DFT results

r²SCAN predicts that YNiRh2B (yttrium nickel rhodium boride) [No. 123] has an elastic constant (C11) of 346 GPa, an elastic constant (C12) of 121 GPa, an elastic constant (C13) of 106 GPa, an elastic constant (C33) of 316 GPa, an elastic constant (C44) of 62.4 GPa and an elastic constant (C66) of 76.8 GPa.
r²SCAN predicts that Ba2(OH)2ICl [No. 156] has a volume of 24 Å³/atom.
r²SCAN predicts that HfCoRu2B (hafnium cobalt ruthenium boride) [No. 123] has a formation energy of -0.5 eV/atom.
r²SCAN predicts that the Ti-Co-Zn compound TiCo4Zn3 [No. 139] has a mean Bader basin volume (Ti) of 9.4 Å³, a mean Bader basin volume (Co) of 13.0 Å³ and a mean Bader basin volume (Zn) of 11.8 Å³.
r2SCAN+rVV10 gives Rb3Ce3InSe8 [R-3m] a formation energy of -1.7 eV/atom.
HSE06 predicts that Ru2SbAs3 [No. 6] has a theoretical band gap of 0.7 eV.
r²SCAN gives the Rh-Pt-In compound RhPt3In2 [No. 26] a colour CIELAB (L*) of 82, a colour CIELAB (a*) of 1, a colour CIELAB (b*) of 5 and a colour CIELAB (C*) of 5.
r2SCAN+rVV10 shifted to the HSE06 gap predicts that NaC10NF14 [No. 2] has a refractive index at long wavelengths of 1.56, an electronic permittivity of 2.44, a refractive index at 589 nm of 1.58, a birefringence at long wavelengths of 0.222, a birefringence at 589 nm of 0.247 and a Abbe number of 37.
r2SCAN+U shifted to the HSE06 gap predicts that BaMoO3 (barium molybdenum oxide) [No. 20] has a refractive index at long wavelengths of 2.52, an electronic permittivity of 6.35, a refractive index at 589 nm of 2.35, a birefringence at long wavelengths of 0.295, a birefringence at 589 nm of 0.509 and an onset of direct absorption at 1 per μm of 1.43 eV.
r²SCAN predicts that YPdGa3 [I-4m2] has a shear modulus of 38.3 GPa, a Young's modulus of 102 GPa, a Poisson ratio of 0.33, a density of 7.39 g/cm³, a hydrostatic bulk modulus of 102 GPa and a universal anisotropy index of 0.06.
r²SCAN gives the Mg-Zr-Sn compound Mg14ZrSn [No. 187] a states at the Fermi level per eV per atom of its element (Zr 4d) of 1.63, a states at the Fermi level per eV per atom of its element (Sn 5s) of 0.043 and a states at the Fermi level per eV per atom of its element (Sn 5p) of 0.53.
r2SCAN shifted to the HSE06 gap predicts that Ca6AlN5 [P63/mcm] has a refractive index at long wavelengths of 2.20, an electronic permittivity of 4.82, a refractive index at 589 nm of 2.46, a birefringence at long wavelengths of 0.034, a birefringence at 589 nm of 0.165 and an onset of direct absorption at 1 per μm of 2.11 eV.
r²SCAN predicts that the Nb-Pt-Cu-Zn compound NbPtCuZn [No. 216] has a reflectance (450 nm) of 46 %, a reflectance (550 nm) of 55 %, a reflectance (633 nm) of 61 % and a reflectance (650 nm) of 63 %.
r2SCAN+rVV10 predicts that CaY2Sb2 (calcium yttrium antimonide) [No. 127] has a plasma frequency of 1.52 eV, a rms Fermi velocity of 3.21 ×10⁵ m/s, a resistivity times mean free path of 72.2 ×10⁻¹⁶ Ω m², a lowest plasma frequency of 1.27 eV, a highest plasma frequency of 1.63 eV and a resistivity times mean free path along best axis of 64.8 ×10⁻¹⁶ Ω m².
r²SCAN gives La2O2(SO4) [I-42m] a mean Bader basin volume (La) of 19.5 Å³, a mean Bader basin volume (S) of 3.4 Å³ and a mean Bader basin volume (O) of 15.2 Å³.
r²SCAN predicts that CaYPt2P2 (calcium yttrium platinum phosphide) [No. 164] has a width of hyperbolic range of 0.35 eV and a mean interband ε2 from 800 to 2500 nm of 25.